DFT results

crystal; space group; theory; result
monoclinic La6BiP2Se3; No. 12; r²SCAN+rVV10; "nearest neighbours (La–P) 2.97 Å; nearest neighbours (La–Se) 3.01 Å; nearest neighbours (La–Bi) 3.17 Å"
Ca3Pd4Sn4; Immm; r2SCAN; states at the Fermi level 0.47 per eV per atom
LaMg10Pd2; Fmmm; r2SCAN; "quadrupole coupling size (Pd) 129 MHz; highest NQR line (Pd) 36.6 MHz"
orthorhombic SrMg4Ga; No. 63; r2SCAN; calculated band gap 0.0 eV
CuSc5S8; F-43m; r2SCAN; bulk modulus 80 GPa
monoclinic K3GeSe3; No. 12; r²SCAN+rVV10 shifted to the HSE06 gap; "onset of direct absorption at 1 per μm 2.88 eV; calculated onset above band gap 0.03 eV; onset of direct absorption at 10 per μm 3.24 eV; direct absorption at 589 nm 0.00 per μm; efficiency of an ideal solar cell 0.5 μm thick by direct absorption 5.9 %"
monoclinic Sr2CaAl2Sb4; No. 12; r²SCAN+rVV10; "plasma frequency 0.27 eV; rms Fermi velocity 2.25 ×10⁵ m/s; lowest plasma frequency 0.15 eV; highest plasma frequency 0.35 eV"
tetragonal GaSn2Bi; No. 123; r²SCAN+rVV10; "interband ε2 (0.5 eV) 201; interband ε2 (0.75 eV) 76; interband ε2 (1 eV) 50; interband ε2 (1.25 eV) 52; interband ε2 (1.5 eV) 41; interband ε2 (2 eV) 23"
monoclinic CsRbCuBr4; No. 4; r²SCAN+U+rVV10; "energy above hull 14 meV/atom; density 4.15 g/cm³"
orthorhombic LaSn; No. 63; r2SCAN; "mean Bader charge (La) 1.31 e; mean Bader charge (Sn) -1.31 e"
tetragonal Co2Pt3Cu; No. 123; r2SCAN; bulk modulus 227 GPa
monoclinic Ba6AuI3Br2; No. 12; r²SCAN+rVV10; "states at the Fermi level per eV per atom of its element (Ba 5d) 0.93; states at the Fermi level per eV per atom of its element (Au 5d) 0.056; states at the Fermi level per eV per atom of its element (I 5p) 0.043; states at the Fermi level per eV per atom of its element (Br 4p) 0.044"
cubic Nb6WRh; No. 200; r2SCAN; "electrons per atom (filled shells, Nb 4d) 4.2; band centre from the Fermi level (filled shells, Nb 4d) -2.05 eV; electrons per atom (filled shells, W 5d) 4.9; band centre from the Fermi level (filled shells, W 5d) -1.97 eV; electrons per atom (filled shells, Rh 4d) 8.1; band centre from the Fermi level (filled shells, Rh 4d) -3.06 eV"
orthorhombic Ta5Zn; No. 65; r2SCAN; states at the Fermi level 0.97 per eV per atom
monoclinic Sr2CuAg2; No. 12; r2SCAN; "elastic constant (C44) 19.2 GPa; elastic constant (C55) 17.2 GPa; elastic constant (C66) 17.4 GPa; elastic constant (C15) -6.7 GPa; elastic constant (C25) -3.4 GPa; elastic constant (C35) -6.6 GPa"
Ca8MgN4; I4/m; r2SCAN; site moments (N) 0.03 μB